DFT (PBEsol) run on In2AlN2As in Pm, no. 6, Cd(Al) (site 1 of 2), 1/4 substitution finished: a-axis lattice constant = 6.529 Å, b = 3.517 Å, unit-cell parameter c = 9.039 Å, avg. dopant–NN distance (3 neighbors) = 2.309 Å, relative change in volume per atom = 2.174 %
DFT (PBE) run on manganese thiophosphate, 2D slab (remark: not the ground state) finished: highest spin moment of any atom = 4.079 μ_B
DFT-LDA run on HfTaNbC3 in I4mm, no. 107, neutral Hf(Nb), calculated in a cell of 30 atoms finished: density of states within about 0.4 eV of the Fermi energy = 0.300 states/eV per atom
DFT-LDA run on BiSbTe3 in R3m, sheet, 3 layers finished: conduction-band effective mass = 0.08 m0
DFT (r2SCAN) run on AuAg3In2 in Pm finished: density of states within about 0.4 eV of the Fermi energy = 0.283 states/eV per atom
PET-OMat-S (machine-learned potential) run on CdSnSb2 in P3m1, no. 156 finished: atomic volume = 36.5 Å³/atom
hybrid DFT (HSE06) run on TiGe3Si2N8 in Pm, no. 6, C(N) (site 2 of 8), 1/24 substitution (remark: doubtful) finished: calculated maximum bandgap in the neighbourhood of the Fermi energy = 1.974 eV
DFT (PBEsol) run on Ag2Cu2Al in R3m, no. 160, Si(Al), 14.3% Si doping finished: a-axis lattice constant = 2.780 Å, unit-cell parameter c = 32.06 Å, avg. dopant–NN distance (12 neighbors) = 2.701 Å, relative change in volume per atom = -0.361 %
DFT (PBEsol) run on NaHS in P21/m, (100) surface, 11.3 Å film finished: E_vac − E_CBM = 2.00 eV
DFT (PBEsol) run on YAl2Ge2 in P-3m1, no. 164 finished: density of states within about 0.4 eV of the Fermi energy = 0.291 states/eV per atom
PBE+D3(BJ) run on ordered GaSe0.5S0.5 in P-3m1, no. 164, 2D slab, 2 layers thick finished: cleaving energy = 0.29 J/m2
DFT (PBE) run on InScO3 in R3c, no. 161 finished: calculated Eg (direct) = 2.916 eV
DFT-LDA run on Zr3Si2, (100)-oriented slab, ~11 Å thick, outermost Si replaced by Ga finished: density of states within about 0.2 eV of the Fermi energy = 1.029 states/eV per atom
DFT (PBEsol) run on TiSSe, Fe(Ti) in a sheet, 14.3% Fe doping (remark: doubtful) finished: ionisation energy = 6.08 eV
PET-OMAD-S+D3(BJ) (machine-learned potential) run on ScGaS3 in P3m1, sheet, 1 layer finished: formation enthalpy = -1.32 eV per atom
rVV10 run on orthorhombic germanium(II) sulfide, 2D slab, 1L nanosheet (remark: doubtful) finished: conduction-band effective mass = 0.27 m0